With r²SCAN, we obtain for a Zn atom (neighbours O at 1.98, 2.00, 2.04 and 2.05 Å; H at 2.03 Å; nearest metal Ga at 2.82 Å; 1.9 Å from the defect) at an O vacancy holding one H (charge 0; as H on metal; the missing O was bonded to 2 Ga and 1 Zn; nearest metals Zn at 1.9 Å, Ga at 1.9 Å, Ga at 2.3 Å, Zn at 3.3 Å and Ga at 3.3 Å) in amorphous Ga-Zn mixed oxide with a molar Ga-to-Zn ratio of 1:1 (remark: not checked against measurements; a learned potential made the glass; the isotropic part lacks core polarization; this form is never the stable one in HSE06) an isotropic ⁶⁷Zn hyperfine coupling constant of 8.3 MHz, a smallest-magnitude principal value of the ⁶⁷Zn hyperfine tensor of 7.0 MHz, a principal value of A(⁶⁷Zn) with the second-largest magnitude of 7.5 MHz and a ⁶⁷Zn hyperfine coupling A_zz (largest-magnitude principal value) of 10.3 MHz.

Calculations on an Al atom (in C2H5Al; bonded to C, and to 4 W of the surface) of reacted AlEt3 (split into C2H5Al (on W) and 2 × C2H5 (on W)) on adsorbate-free W(110) (coverage 0.88 per nm²) with r2SCAN on r2SCAN+rVV10 geometries (remark: other products may be lower) yield an Al Bader charge (ground state) of 1.55 e, a final-state Bader charge of Al, including the core-hole charge of 0.25 e and an adsorbate Bader electron gain in the core-hole state (overstates charge transfer) of 2.13.

Calculations on the aqueous cleavage of the Si-H bond of SiH(SiH3)2-H (a cluster model of silicon) by F⁻ with NH4⁺ (3 further explicit waters, etchant at 1 mol/L, its parts already together, associative path) with r2SCAN-D4/SMD//B3LYP-D4 (remark: this method missed its lab check; the change with temperature is unreliable) yield a log10 k (Eyring, per bond, k in s⁻¹, 80 °C, 1 M preassociated etchant) of -1.4.

Calculations on gaseous Sb(vinyl)Cl2 (name: dichloro(vinyl)antimony) with PBE0-D3(BJ)//ωB97X-D3(BJ) (remark: not checked against measurements) yield a vertical ionization energy of 9.55 eV, an adiabatic ionization energy of 9.15 eV, an electron affinity at the fixed neutral geometry of 0.28 eV, an adiabatic electron affinity of 1.77 eV and an E(neutral) − E(anion) at the anion's equilibrium geometry of 3.24 eV.